First-principles data

crystal  space group  theory  remark  energy of mixing from In2GaAlSb4 and In2GaAlAs4 in the Cm structure [meV/atom]
In2GaAlSb2As2  Cm, #8  HSE03  doubtful: it includes the strain energy of another functional's geometry  19.63